Calculated properties

Compound & Space group & Theory & Result & expt. \\
\hline
(H$_3$S)(BF$_4$) & #2 & r²SCAN+rVV10 shifted to the HSE06 gap & refractive index extrapolated to infinite wavelength 1.48; high-frequency dielectric constant ε$_∞$ 2.18; refractive index at a wavelength of 589 nm 1.49; birefringence Δn at long wavelengths 0.043; birefringence Δn at 589 nm 0.045; reciprocal dispersive power 77 & - \\
C3H3F3LiNO3S & P21/c & r²SCAN+rVV10 shifted to the HSE06 gap & refractive index extrapolated to infinite wavelength 1.50; high-frequency dielectric constant ε$_∞$ 2.24; refractive index at a wavelength of 589 nm 1.51; birefringence Δn at long wavelengths 0.121; birefringence Δn at 589 nm 0.127; reciprocal dispersive power 73 & - \\
BaPdPuS$_3$ & #11 & r²SCAN shifted to the HSE06 gap & refractive index extrapolated to infinite wavelength 3.33; high-frequency dielectric constant ε$_∞$ 11.1; refractive index at a wavelength of 589 nm 2.20; birefringence Δn at long wavelengths 1.080; birefringence Δn at 589 nm 1.002; absorption threshold for vertical transitions at α = 1 μm⁻¹ 0.96 eV & - \\
BiCuO$_2$ & #166 & r²SCAN shifted to the HSE06 gap+SOC & refractive index extrapolated to infinite wavelength 2.40; high-frequency dielectric constant ε$_∞$ 5.74; refractive index at a wavelength of 589 nm 2.57; birefringence Δn at long wavelengths 0.157; birefringence Δn at 589 nm 0.211; absorption threshold for vertical transitions at α = 1 μm⁻¹ 2.63 eV & - \\
CaAgFeF6 & P42nm & r²SCAN+U shifted to the HSE06 gap & refractive index extrapolated to infinite wavelength 1.55; high-frequency dielectric constant ε$_∞$ 2.41; refractive index at a wavelength of 589 nm 1.58; birefringence Δn at long wavelengths 0.012; birefringence Δn at 589 nm 0.008; reciprocal dispersive power 22 & - \\
La$_2$Zr$_2$O$_5$Te$_2$ & #139 & r²SCAN+rVV10 shifted to the HSE06 gap & refractive index extrapolated to infinite wavelength 2.49; high-frequency dielectric constant ε$_∞$ 6.19; refractive index at a wavelength of 589 nm 2.72; birefringence Δn at long wavelengths 0.028; birefringence Δn at 589 nm 0.093; absorption threshold for vertical transitions at α = 1 μm⁻¹ 2.32 eV & - \\
C20H18N4NiO6 & P-1 & r²SCAN+rVV10 shifted to the HSE06 gap & refractive index extrapolated to infinite wavelength 1.80; high-frequency dielectric constant ε$_∞$ 3.25; refractive index at a wavelength of 589 nm 1.85; birefringence Δn at long wavelengths 0.390; birefringence Δn at 589 nm 0.433; reciprocal dispersive power 26 & - \\
Sr$_3$LaV$_3$O$_{12}$ & #8 & r²SCAN shifted to the HSE06 gap & refractive index extrapolated to infinite wavelength 1.98; high-frequency dielectric constant ε$_∞$ 3.92; refractive index at a wavelength of 589 nm 2.03; birefringence Δn at long wavelengths 0.039; birefringence Δn at 589 nm 0.042; reciprocal dispersive power 31 & - \\
NaTlCa2Cl8 & P2/m & r²SCAN+rVV10 shifted to the HSE06 gap & refractive index extrapolated to infinite wavelength 1.78; high-frequency dielectric constant ε$_∞$ 3.18; refractive index at a wavelength of 589 nm 1.83; birefringence Δn at long wavelengths 0.051; birefringence Δn at 589 nm 0.057; reciprocal dispersive power 19 & - \\
Ba$_3$CaNp$_2$O$_9$ & #12 & r²SCAN shifted to the HSE06 gap & refractive index extrapolated to infinite wavelength 1.99; high-frequency dielectric constant ε$_∞$ 3.95; refractive index at a wavelength of 589 nm 2.03; birefringence Δn at long wavelengths 0.017; birefringence Δn at 589 nm 0.020; reciprocal dispersive power 30 & - \\
Sr$_2$Pt(OH)$_8$ & #14 & r²SCAN shifted to the HSE06 gap & refractive index extrapolated to infinite wavelength 1.76; high-frequency dielectric constant ε$_∞$ 3.09; refractive index at a wavelength of 589 nm 1.78; birefringence Δn at long wavelengths 0.017; birefringence Δn at 589 nm 0.017; reciprocal dispersive power 42 & - \\
hexagonal CsNiF3 & P63/mmc & r²SCAN+U shifted to the HSE06 gap & refractive index extrapolated to infinite wavelength 1.53; high-frequency dielectric constant ε$_∞$ 2.33; refractive index at a wavelength of 589 nm 1.54; birefringence Δn at long wavelengths 0.020; birefringence Δn at 589 nm 0.022; reciprocal dispersive power 75 & refractive index 1.4784 (at 589 nm, middle principal value) \\
Y$_2$GeS$_5$ & #14 & r²SCAN shifted to the HSE06 gap & refractive index extrapolated to infinite wavelength 2.59; high-frequency dielectric constant ε$_∞$ 6.73; refractive index at a wavelength of 589 nm 2.76; birefringence Δn at long wavelengths 0.123; birefringence Δn at 589 nm 0.154; reciprocal dispersive power 12 & - \\
CsRbB$_2$Cl$_8$ & #147 & r²SCAN+rVV10 shifted to the HSE06 gap & refractive index extrapolated to infinite wavelength 1.65; high-frequency dielectric constant ε$_∞$ 2.72; refractive index at a wavelength of 589 nm 1.67; birefringence Δn at long wavelengths 0.008; birefringence Δn at 589 nm 0.008; reciprocal dispersive power 54 & - \\
Li$_2$GaMoF$_8$ & #65 & r²SCAN+U shifted to the HSE06 gap & refractive index extrapolated to infinite wavelength 1.53; high-frequency dielectric constant ε$_∞$ 2.34; refractive index at a wavelength of 589 nm 1.54; birefringence Δn at long wavelengths 0.047; birefringence Δn at 589 nm 0.050; reciprocal dispersive power 68 & - \\
Rb2ZnAsH & P21/m & r²SCAN+rVV10 shifted to the HSE06 gap & refractive index extrapolated to infinite wavelength 2.30; high-frequency dielectric constant ε$_∞$ 5.30; refractive index at a wavelength of 589 nm 2.67; birefringence Δn at long wavelengths 0.486; birefringence Δn at 589 nm 0.849; absorption threshold for vertical transitions at α = 1 μm⁻¹ 2.49 eV & - \\